Simulation summary

Formula & Space group & Case & Method & Remark & Result \\
\hline
reaction AlH2(EtCp)* → AlH(EtCp)* + H* on Al/Co-terminated CoAl(110) & - & - & rev-vdW-DF2 & this method missed its lab check; an adsorbate's ring lies on the surface, and has nearly left its metal & activation energy from the adsorbed reactant 0.05 eV \\
3C-SiC & F$\bar{4}$3m, #216 & migration of the Ta interstitial, path: the lowest for long-range travel, charge +4 & GGA-PBEsol & not checked against measurements & migration barrier 2.08 eV; migration volume ΔV$_m$ = ∂E$_m$/∂P 1.4 Å³; rate of change of the diffusion barrier with equibiaxial tensile strain in the (001) plane, lowest value over orientations -103 meV/%; strain derivative of the migration barrier for biaxial strain in the (001) plane (tensile positive), maximum over orientations 30 meV/%; lower limit over orientations of the slope of hopping barrier versus tensile strain, uniaxial loading along [110] -67 meV/%; max. dE_m/dε over orientations (uniaxial stress ∥ [110], tensile ε > 0) 47 meV/% \\
low-cristobalite SiO$_2$(101) (single-silanol coverage: 4.9 nm⁻²) & - & band of the O-H stretch of OH bonded to Hf (2 modes per cell) at the reacting site before the step O-Hf(NEtMe)(OH)2* + H2O → O-Hf(OH)3* + HNEtMe (earlier: Hf(NEtMe)4 binds at O-H and loses NEtMe as HNEtMe, then H2O replaces the grafted group's NEtMe with OH, releasing HNEtMe (twice)), simulation cell of 1.6 nm² & GGA-PBEsol & not checked against measurements; rough, from few k-points & IR intensity per cell summed over both in-plane directions 180 km/mol \\
β-phase Ga$_2$O$_3$ (C2/m) doped on Ga sites to Tl/(Tl + Ga) = 1.67 at.% (6.3×10²⁰ Tl atoms/cm³) & - & ordered array of neutral impurities, 6 nearest-neighbor O, pure host's r2SCAN lattice, local symmetry C$_s$, spin-orbit coupling neglected & r²SCAN & not checked against measurements; another form is close in energy, and other methods may prefer it & VBM energy of the doped crystal relative to the pristine VBM, after alignment at the host cores -0.006 eV; remaining spectral weight at the top of the valence band 98 %; proportion of the VBM wavefunction residing on Tl 1.2 %; host-core-aligned shift of the conduction band minimum (CBM) with doping -0.071 eV; band-unfolding weight of the CBM state 97 %; thallium character of the conduction band edge 5.0 % \\
zinc-blende InP & - & Na$_{i}$, [defect] = 1×10²⁰ cm⁻³, q = +1, ignoring scattering from mobile carriers & HSE06 (partly with r²SCAN force constants) + T-matrix and Boltzmann transport & the same calculation in r2SCAN missed its lab check on dopants that give free carriers; the defect's scattering is probably a little low & ⟨τ$_{ph}$-def⁻¹⟩ at 0.5 THz (IFC perturbation only) 0.014 ns⁻¹; ⟨τ$_{ph}$-def⁻¹⟩ at 1 THz (IFC perturbation only) 0.42 ns⁻¹; ⟨τ$_{ph}$-def⁻¹⟩ at 1.5 THz (IFC perturbation only) 4.8 ns⁻¹; ⟨τ$_{ph}$-def⁻¹⟩ at 2 THz (IFC perturbation only) 39 ns⁻¹; ⟨τ$_{ph}$-def⁻¹⟩ at 3 THz (IFC perturbation only) 100 ns⁻¹ \\
amorphous Ga-Zn oxide (Ga:Zn = 5:1) & - & O atom (bonded to 2 Ga and 1 Zn; 3.16 Å from the defect) at interstitial H (charge +1; as a hydroxyl; nearest metals Ga at 2.4 Å, Ga at 2.4 Å, Ga at 2.5 Å, Ga at 2.9 Å and Zn at 3.1 Å) & r²SCAN & not checked against measurements; a learned potential made the glass; without the cell's charged background, about 0.2 eV higher per unit of positive charge; with the core hole its sign may differ & initial-state chemical shift of the O 1s binding energy from its mean in the defect-free film 0.16 eV; defect-induced initial-state shift in the O 1s binding energy of the same atom 0.19 eV \\
rutile SnO$_2$ & P4$_2$/mnm, #136 & (Al$_{Sn}$ + N$_{O}$) complex, charge -1, spin 1/2, about C2v symmetry, nucleus: Sn with 6 O at 2.04 to 2.07 Å, 4.78 Å from the atom with the most spin & PBEsol on HSE06 geometries & the isotropic part lacks core polarization & isotropic ¹¹⁹Sn hyperfine coupling constant A$_{iso}$ 52.4 MHz; anisotropic ¹¹⁹Sn hyperfine coupling constant b (A∥ = a + 2b) 0.79 MHz \\
polar orthorhombic (Pca21) HfO2 with Sc on 6.25% of the cation sites and compensating vacancies on 1.56% of the O sites & - & clamped to the polar phase's (111) plane at -2% biaxial strain, in its own lowest orientation, one quasi-random Hf30Sc2O63 cell & r²SCAN+rVV10 & not checked against measurements & total energy relative to the ferroelectric orthorhombic (Pca2_1) film -1.1 meV per formula unit \\
freestanding (0001)-oriented film of wurtzite GaN (P63mc, 6 cation layers thick) & - & 2×2 cell, 1 N³⁻ added on the positive face and 1 N³⁻ removed from the negative face per 35 Å² cell & r²SCAN+rVV10 & not checked against measurements & projection of the mid-slab polar displacement onto its bulk direction, normalized by the bulk magnitude 97 %; magnitude of the in-plane cation–anion polar displacement at the film center 0.000 Å; relative cation–anion displacement at the centre of the film (positive for cations shifted towards the positive surface) 0.624 Å \\
non-crystalline In-Ga oxide of metal composition In:Ga = 3:1 & - & Ga atom (bonded to 5 O; 2.56 Å from the defect) at interstitial H (charge -1; as H on metal; nearest metals Ga at 1.7 Å, In at 2.0 Å, Ga at 2.6 Å, In at 3.6 Å and Ga at 3.7 Å) & LAK on r²SCAN geometries & such values missed their lab check; a learned potential made the glass; usually not the lowest form at this charge & ⁷¹Ga quadrupolar coupling constant C_Q -27.2 MHz \\
acac dissociation from adsorbed Rh(acac)(CO)$_2$ into Rh(CO)$_2$* + acac* on Al-precovered Rh(211) (5.6 Al/nm²) & - & 1.78 nm² cell, acac: acetylacetonate & RPBE//rev-vdW-DF2 & the barrier may be too high, as the path starts above the reactants' lowest state; the clean surface's value is doubtful; further bonds break past the saddle & transition-state destabilisation relative to the clean surface, both energies referenced to the gas (positive = less stable) -0.40 eV \\
single Al adatom at a square-microfacet (A-type) step on the Zr(0001) surface & - & - & RPBE & the same calculation in r2SCAN+rVV10 missed its lab check on barriers; the slab's magnetism may be an artefact & migration barrier along the step bottom, by hopping 0.466 eV; E$_{ES}$ (hopping), descent saddle relative to terrace saddle 0.918 eV; ΔE$_{ES}$ for the exchange mechanism, E$_{TS}$(descent) − E$_{TS}$(terrace) -0.002 eV \\
β-Ga$_2$O$_3$ & - & Ca$_{Ga}$, charge 0, spin 1/2, on the Ga site with 6 O at a mean 2.00 Å, about C1 symmetry, nucleus: Ga with 6 O at 1.94 to 2.08 Å, 4.41 Å from the atom with the most spin & r²SCAN on HSE06 geometries & the isotropic part lacks core polarization; in a test radical the isotropic part was over 25% off the all-electron value & isotropic hf interaction constant a of ⁶⁹Ga -13.3 MHz; axial hyperfine coupling constant b of ⁶⁹Ga (with A∥ = a + 2b) 0.78 MHz \\
MoBr3 adsorbed on Si-terminated Mo3Si(110) precovered with 17.7 Si per nm² & - & 1.35 nm² cell & RPBE//rev-vdW-DF2 & the same calculation in rev-vdW-DF2 missed its lab check on clean surfaces; the surface itself rearranges; an adsorbed state may be short-lived; the search may have missed a lower arrangement of the layer & adsorption energy, with more negative values meaning stronger binding -2.80 eV; adsorption energy relative to that on the clean surface (positive = destabilized) -0.02 eV \\
fluorinated anatase TiO2(001), with 4.7 terminal F per nm² & - & recoil ejection of F from the surface, kick along the outward normal to the F atom, which has 1 F-Ti bond to the surface and is outermost, 1.28 nm² cell at 0 K, one trajectory after a recoil of 7.188 eV & r²SCAN molecular dynamics & - & displacement of F along the outward surface normal after 6.54 fs 0.54 Å; displacement of F along the outward surface normal after 14.17 fs 1.06 Å; displacement of F along the outward surface normal after 23.44 fs 1.58 Å; displacement of F along the outward surface normal after 32.68 fs 2.00 Å; displacement of F along the outward surface normal after 47.93 fs 2.58 Å; displacement of F along the outward surface normal after 62.62 fs 3.05 Å \\
C & Fd-3m & Zn on C's site, neutral, 2 unpaired electrons & PBEsol (partly with r²SCAN force constants) + T-matrix & not checked against measurements; leaves out scattering by the defect's spin or reorientation; rough, as its spin state depends on the k-points & f$_{res}$,min from the phonon scattering phase shifts, sharp or broad resonance 3.5 THz \\